Computed values

Calculations on tetragonal Sr2FeO3Br in P4/nmm with r²SCAN+U+rVV10 yield an EFG Vzz (Fe) of 3.37 ×10²¹ V/m², an EFG asymmetry (Fe) of 0.00, an EFG Vzz (Br) of 1.48 ×10²¹ V/m², an EFG asymmetry (Br) of 0.00, a magnitude of the Br quadrupole coupling constant of 11.1 MHz and a frequency of the uppermost Br NQR line of 5.54 MHz.
With r²SCAN+U, we obtain for orthorhombic Ni2O(BO3) in Pnma an EFG Vzz (B) of 2.86 ×10²¹ V/m², an EFG asymmetry (B) of 0.25, a magnitude of the B quadrupole coupling constant of 2.81 MHz and a frequency of the uppermost B NQR line of 1.42 MHz.
Calculations on CsRbNaSb in P-3m1 with r²SCAN+rVV10 yield an EFG Vzz (Cs) of -2.48 ×10²¹ V/m², an EFG asymmetry (Cs) of 0.00, a magnitude of the Cs quadrupole coupling constant of 0.206 MHz, a frequency of the uppermost Cs NQR line of 0.044 MHz, an EFG Vzz (Rb) of -1.38 ×10²¹ V/m² and an EFG asymmetry (Rb) of 0.00.
With r²SCAN+rVV10, we obtain for MnSn2S3 in Pnma an EFG Vzz (Mn) of 2.22 ×10²¹ V/m², an EFG asymmetry (Mn) of 0.42, a magnitude of the Mn quadrupole coupling constant of 17.7 MHz and a frequency of the uppermost Mn NQR line of 5.14 MHz.
Calculations on CaCuSi2 in Cmcm with DFT (r2SCAN) yield an EFG Vzz (Ca) of 1.15 ×10²¹ V/m², an EFG asymmetry (Ca) of 0.93, a magnitude of the Ca quadrupole coupling constant of 1.14 MHz, a frequency of the uppermost Ca NQR line of 0.221 MHz, an EFG Vzz (Cu) of -2.45 ×10²¹ V/m² and an EFG asymmetry (Cu) of 0.44.
With DFT (r2SCAN), we obtain for orthorhombic ZrTa5Nb6 in Immm an EFG Vzz (Zr) of -1.17 ×10²¹ V/m², an EFG asymmetry (Zr) of 0.81, a magnitude of the Zr quadrupole coupling constant of 4.98 MHz and a frequency of the uppermost Zr NQR line of 1.36 MHz.
Calculations on cubic Gd3ZrO in Pm-3m with DFT (r2SCAN) yield an EFG Vzz (Gd) of -11.7 ×10²¹ V/m², an EFG asymmetry (Gd) of 0.00, a magnitude of the Gd quadrupole coupling constant of 360 MHz, a frequency of the uppermost Gd NQR line of 180 MHz, an EFG Vzz (Zr) of 0.34 ×10²¹ V/m² and an EFG asymmetry (Zr) of 0.00.
With DFT (r2SCAN), we obtain for monoclinic NaTcF5 in C2/c an EFG Vzz (Na) of -0.97 ×10²¹ V/m², an EFG asymmetry (Na) of 0.58, a magnitude of the Na quadrupole coupling constant of 2.45 MHz, a frequency of the uppermost Na NQR line of 1.29 MHz, an EFG Vzz (Tc) of 17.7 ×10²¹ V/m² and an EFG asymmetry (Tc) of 0.25.